Within r²SCAN+rVV10, the reaction O-H* + TaCl5 → O-TaCl4* + HCl on methylated amorphous SiO2 (a model of SiOCH), with 2.8 Si-CH3 and 1.4 OH per nm² (1.45 nm² cell) (remark: one patch of a glass that a learned potential made; the slab may have a lower form) is found to have a H–Cl separation at the saddle point for the bond that forms of 1.45 angstrom, a Ta–O separation at the saddle point for the bond that forms of 2.02 angstrom, a d_TS(O–H) of the bond cleaved in the reaction of 1.34 angstrom, a d_TS(Ta–Cl) of the bond cleaved in the reaction of 2.69 angstrom, a lower bound on ν_imag of the transition state of 605 cm-1 and a zero-point correction to the TS energy referenced to the separated reactants of -0.12 eV.